compound  symmetry  case  theory  remark  result
bare Ru(0001)  -  bis(cyclopentadienyl)ruthenium adsorbed on a full inhibitor layer of acetylacetone (enol) (bound by Hacac → C5H7O2* + ½ H2; 2.5 per nm²), less one molecule per cell,, 1.57 nm² cell  transition-state theory on r²SCAN+rVV10  not checked against measurements; with estimated vibrations  molecular desorption activation energy from the local Arrhenius slope at 250 °C 0.75 eV; log10 of the desorption prefactor of the molecularly adsorbed species in s⁻¹ at 250 °C 16.3; lg(k$_{des}$/s⁻¹), molecular desorption, T = 150 °C 7.3; lg(k$_{des}$/s⁻¹), molecular desorption, T = 250 °C 9.0; lg(k$_{des}$/s⁻¹), molecular desorption, T = 350 °C 10.2
gallium monoarsenide  -  W$_\text{i}$ center, charge-neutral  HSE06 (partly with r²SCAN force constants) + T-matrix and Boltzmann transport  the same calculation in r2SCAN missed its lab check; from a small supercell, whose images affect the defect strongly  lattice thermal conductivity at room temperature for a defect concentration of 1 × 10¹⁷ cm⁻³ 46.0 W/(m K); lattice component of the thermal conductivity at room temperature with 1 × 10¹⁸ defects per cm³ 44.8 W/(m K); phonon contribution to the thermal conductivity at room temperature with 1 × 10¹⁹ defects per cm³ 36.9 W/(m K); κ$_{L}$ at room temperature with 1 × 10²⁰ defects/cm³ 18.9 W/(m K); 300 K lattice thermal conductivity at a defect density of 1E21 cm-3 6.93 W/(m K)
polar Pca2_1 Hf$_{0.5}$Zr$_{0.5}$O$_{2}$(111) slab between the (0001) faces of two ruthenium electrodes shorted together  -  6 cation planes thick, ordered alloy, hcp Ru strained to fit the film, abrupt single-domain model, polarization counted from cubic fluorite, polarized from bottom to top, with one added H atom just under cation plane 3 from the bottom (by its place in the cubic fluorite), one per 45 Å², neutral cell, planes counted from the interface that the polarization points away from  r²SCAN+rVV10  not checked against measurements  DOS at the Fermi level in cation layer 1 0.093 per eV per cation; DOS at the Fermi level in cation layer 2 0.0064 per eV per cation; DOS at the Fermi level in cation layer 3 0.00030 per eV per cation; DOS at the Fermi level in cation layer 4 0.00041 per eV per cation; DOS at the Fermi level in cation layer 5 0.0072 per eV per cation; DOS at the Fermi level in cation layer 6 0.14 per eV per cation
C2H2 adsorbed on Al/Sc-terminated Al3Sc(111)  -  -  detailed balance with unit sticking on r²SCAN+rVV10//rev-vdW-DF2  the same calculation in rev-vdW-DF2 missed its lab check on binding energies  log10 k$_{des}$(200 °C) in s⁻¹ -9.5; log10 k$_{des}$(300 °C) in s⁻¹ -4.9; log10 k$_{des}$(400 °C) in s⁻¹ -1.7
an isolated pair of neutral Na and Mn atoms  -  lowest electronic state found, classical scattering by the repulsive part of the potential, by centre-of-mass energy  scalar-relativistic LDA  not checked against measurements  momentum-transfer cross section at 100 eV 2.75 Å²; momentum-transfer cross section at 300 eV 1.50 Å²; momentum-transfer cross section at 1000 eV 0.694 Å²; momentum-transfer cross section at 3000 eV 0.318 Å²
ferroelectric lithium metatantalate  -  Ti$_\text{Ta}$ center  DFT (r2SCAN)  this charge state isn't settled  Bader charge of the Ti atom in charge state +3 2.28 e; Bader charge of the Ti atom in charge state +2 2.30 e; Bader charge of the Ti atom in charge state -1 2.36 e; Bader charge of the Ti atom in charge state -2 2.13 e
magnesium- and zirconium-codoped wurtzite Al$_{0.75}$Sc$_{0.25}$N, with 2.08% and 2.08% of cation sites occupied, respectively  -  σ = 0, single SQS configuration, Al$_{34}$Sc$_{12}$ZrMgN$_{48}$  r²SCAN+rVV10  -  open-circuit LA velocity along c, v$_{L}$^D 9.19 km/s
InGaZnO$_{4}$ quenched into the amorphous state at 270 K ps⁻¹  -  Ga atom (bonded to 4 O at 1.82 to 1.87 Å), sample 3, generated by quenching, no defect introduced  LAK on r²SCAN geometries  such values missed their lab check; a learned potential made the glass  NQCC C_Q for Ga-71 8.4 MHz
CCHC adsorbed on Rh(111) with an N precoverage of 4.0 nm⁻²  -  surface cell area 1.01 nm²  rev-vdW-DF2  this method missed its lab check on clean surfaces  formation energy referenced to gas-phase CH$_{4}$ and H$_{2}$ 4.40 eV; adsorption energy difference from the bare surface (positive if weaker) 0.55 eV
the reaction SiCl3I* → SiCl3* + I* on Si-terminated HfSi(210) (axes b < c < a)  -  -  rev-vdW-DF2  this method missed its lab check; the barrier may be too low, as DFT didn't follow the whole path; it probably has a faster way to split  saddle-point energy with respect to the gaseous reactant -2.02 eV
CH4 adsorbed on Si(111), with one CH3 on each top Si atom  -  coverage 0.87 per nm², intact  HSE06-D3//r²SCAN+rVV10  not checked against measurements  adsorption energy (negative if bound) -0.11 eV
In$_{2}$O$_{3}$ with an amorphous structure  -  O atom (bonded to 4 In; 2.87 Å from the defect) at interstitial H (charge -1; as H on metal; nearest metals In at 1.8 Å, In at 2.0 Å, In at 2.8 Å, In at 3.2 Å and In at 3.3 Å)  LAK on r²SCAN geometries  such values missed their lab check; a learned potential made the glass; usually not the lowest form at this charge  oxygen-17 quadrupolar coupling C_Q -1.84 MHz
gas-phase dissociation MgCl(OSiMe3)⁻ → Mg(OSiMe3) + Cl⁻  -  -  ωB97M-V//ωB97X-D3(BJ)  not checked against measurements  E$_{diss}$ at 0 K 2.04 eV
amorphous In-Ga-Zn oxide (In:Ga:Zn = 3:1:2)  -  In atom (neighbours O at 2.11, 2.12, 2.13, 2.19, 2.24 and 2.31 Å; nearest metal Ga at 3.01 Å; 2.66 Å from the defect) at interstitial H (charge 0; as H on metal; nearest metals Zn at 1.7 Å, In at 2.6 Å, In at 2.7 Å, Zn at 3.0 Å and Ga at 3.0 Å)  DFT (r2SCAN)  a learned potential made the glass; the structure isn't a minimum in HSE06; this form is never the stable one in HSE06  s-projected atomic spin population (PAW sphere) -0.002 electrons; on-site p spin magnetisation within the PAW radius -0.003 electrons; net spin of d character in the atom's projector augmented-wave sphere 0.000 electrons
the product complex of the gas-phase silylation WH2Cp2 + SiH4 → WH2(SiH3)Cp + CpH  -  singlet  ωB97M-V//ωB97X-D3(BJ)  not checked against measurements; strong spin-orbit coupling is left out  enthalpy relative to the separated reactants at 298 K -5.0 kJ/mol
an isolated pair of neutral Ge and Cs atoms  -  lowest electronic state found, relative to the separate atoms  scalar-relativistic PBE0  not checked against measurements  E$_{int}$ at R = 0.7 Å 843.8 eV; E$_{int}$ at R = 0.8 Å 512.8 eV; E$_{int}$ at R = 0.9 Å 317.4 eV; E$_{int}$ at R = 1 Å 204.1 eV; E$_{int}$ at R = 1.1 Å 136.1 eV; E$_{int}$ at R = 1.2 Å 92.98 eV
zirconium(III) nitride  Fm$\bar{3}$m  suspended (111)-oriented film, 1.19 nm in thickness,, 9 atomic layers, symmetric Zr termination  RPBE on rescaled r²SCAN geometries  -  maximum atomic magnetic moment 0.33 Bohr magnetons; lowest site magnetic moment (largest moment taken as positive) -0.04 Bohr magnetons; signed sum of atomic magnetic moments in the 9-atom cell 0.66 Bohr magnetons
HF on fluorinated anatase-phase TiO$_{2}$(101) with terminal and bridging F densities of 5.2 and 5.2 nm⁻²  -  molecular adsorption, coverage 0.86 nm⁻²  HSE06-D3//r²SCAN+rVV10  not checked against measurements  adsorption energy (negative if bound) -0.20 eV
amorphous HfO2 with 6.7 OH per nm²  -  HfCl4 adsorbed on a full inhibitor layer of butylamine (bound by BuNH2 + OH* → C4H10N* + H2O; 4.2 per nm²), 1.19 nm² cell, gas at 10 Pa  transition-state theory on ωB97M-V//r²SCAN+rVV10  not checked against measurements; it binds more strongly between the inhibitors; one patch of a glass that a learned potential made; rates may be too high at low temperature; with estimated vibrations  base-10 logarithm of the equilibrium fractional coverage of the intact adsorbate at 250 °C, without reactions -6.0
Al$_{5}$La$_{4}$Br$_{2}$  Cmmm  crystal structure from r2SCAN, cell edges c, a, b in order of increasing length  r²SCAN with spin–orbit coupling  -  ballistic conductance per unit area across the (001) plane 0.191 ×10¹⁵ S/m²; ballistic conductance per unit area across the (100) plane 0.121 ×10¹⁵ S/m²; ballistic conductance per unit area across the (010) plane 0.127 ×10¹⁵ S/m²; ballistic conductance per unit area across the (110) plane 0.134 ×10¹⁵ S/m²; ballistic conductance per unit area across the (101) plane 0.188 ×10¹⁵ S/m²; ballistic conductance per unit area across the (011) plane 0.190 ×10¹⁵ S/m²
zinc blende SiGe  -  v$_\text{Ge}$-O$_\text{i}$ associate, an ordered alloy, charge 0, atom: Si with 1 O at 1.69 Å and 3 Ge at 2.39 to 2.53 Å, 1.7 Å from the defect  HSE06 ΔSCF on r²SCAN geometries  such values missed their lab check; one k-point can split like atoms by about 0.3 eV; the frozen core may make Si's shifts 10 to 20% too large  Si 2p core-level binding energy shift from the defect-free crystal 1.05 eV
Zn(hfac) adsorbed on Cu(111)  -  hfac: hexafluoroacetylacetonate  r²SCAN+rVV10//rev-vdW-DF2  the same calculation in rev-vdW-DF2 missed its lab check  formation energy relative to Zn(s), H$_{2}$O(g), CH$_{4}$(g), HF(g) and H$_{2}$(g) 9.13 eV
single gas-phase pair of neutral Cr and Zn atoms  -  lowest state found, classical two-body scattering using the repulsive portion of V(R), COM collision energy  scalar-relativistic LDA  not checked against measurements  momentum-transfer cross section at 100 eV 3.44 Å²; momentum-transfer cross section at 300 eV 2.06 Å²; momentum-transfer cross section at 1000 eV 1.07 Å²; momentum-transfer cross section at 3000 eV 0.561 Å²
an isolated pair of neutral B and Hf atoms  -  lowest electronic state found, head-on collision, by centre-of-mass energy  scalar-relativistic CCSD(T)  not checked against measurements; lacks spin-orbit coupling, which matters here  r$_{min}$ at 3 eV 1.459 Å; r$_{min}$ at 30 eV 1.052 Å; r$_{min}$ at 100 eV 0.818 Å; r$_{min}$ at 300 eV 0.609 Å